corundum-type Mg4Ta2O9 [P-3c1], Ta on Mg's site, site 4d at 1/3 2/3 0.31, in the growth that favours it most by r²SCAN with HSE06 band edges => formation energy with Fermi level in mid gap -2.06 eV
brownmillerite-type Al2Ca2O5, Cr_Al, site 4a at 0 0 0.49, in the growth that favours it most by r²SCAN with HSE06 band edges (remark: further charges may be stable) => formation energy with Fermi level at valence band top (charge 0) 0.07 eV
C15H8Br2O3 [P-1] by r²SCAN+rVV10 shifted to the HSE06 gap => Abbe number 7.9
trigonal WSc2O6 [P321, No. 150] by r²SCAN => rms displacement along one axis at 298 K (Sc) 0.073 Å, rms displacement along one axis at 298 K (W) 0.063 Å, rms displacement along one axis at 298 K (O) 0.077 Å
alpha-TiNI [Pmmn, No. 59] by HSE06+SOC => undoped Seebeck coefficient with scattering by density of states (900 K) 13 μV/K
rhombohedral PdFeCo2Se6 [R3, No. 146] by r²SCAN+SOC => magnetic anisotropy constant 0.46 MJ/m³, magnetic anisotropy energy 0.17 meV per magnetic atom, magnetic anisotropy field 5.5 T, magnetic hardness parameter 3.62, bound on the energy product 9 kJ/m³
orthorhombic PdO2 [Pnnm, No. 58] by r²SCAN => electron polaron mass 1.9 m_e, hole polaron mass 1.5 m_e
Ta5NbC6 [C2/m] by r²SCAN => lowest plasmon 18.27 eV
tetragonal Fe2NbSc [P4/mmm, No. 123] by r²SCAN => mean spins by Hirshfeld partitioning (Fe) 1.28 μB
hexagonal Ga2Au2ZrLa [P-6m2, No. 187] by r²SCAN => field gradient's asymmetry (Au) 0.00, quadrupole coupling size (Au) 374 MHz, highest NQR line (Au) 187 MHz
Fe2TiAl [P4/mmm] by r²SCAN+SOC => orbital moments (spins along c, Fe) 0.041 μB, orbital moments (spins along c, Ti) -0.023 μB, orbital moments (spins along c, Al) -0.002 μB, orbital moments (spins along a, Fe) 0.059 μB, orbital moments (spins along a, Ti) -0.018 μB, orbital moments (spins along a, Al) -0.002 μB
amorphous Fe–Zr–Si alloy (76 at.% Fe, 12 at.% Zr and 12 at.% Si) by r²SCAN (remark: a learned potential made the glass; the density missed its lab check) => Young's modulus 111.463 GPa, mean coordination by solid-angle shells 12.475, mean bond length by solid-angle shells 2.657 Å
monoclinic AuNi2Ba8 [C2/m, No. 12] by r²SCAN => quadrupole coupling size (Au) 114 MHz, highest NQR line (Au) 61.3 MHz
NbP(001) on a Ru4Si3(001) substrate by r²SCAN+rVV10 (remark: the work of separation and contact potential missed their lab checks) => work of separation 3.13 J/m², contact potential 0.05 eV
tetragonal HgFe13Pr6 [I4/mcm, No. 140] by r²SCAN => field gradient Vzz (Hg) 3.91 ×10²¹ V/m², field gradient's asymmetry (Hg) 0.00, quadrupole coupling size (Hg) 36.6 MHz, highest NQR line (Hg) 18.3 MHz
monoclinic Ba2Sb2O2Se3 [C2/m, No. 12] by r²SCAN+SOC (remark: The undoped crystal's own electrons and holes change the coefficient by 10 μV/K or more up to 10¹⁸ per cm³ at 900 K, and the second set's often at heavier doping and lower temperature too. Those values hang on the gap, and on giving electrons and holes the same relaxation time. r2SCAN usually makes a gap too narrow. HSE06 gives these bands a gap of 1.39 eV) => undoped Seebeck coefficient (900 K) -17 μV/K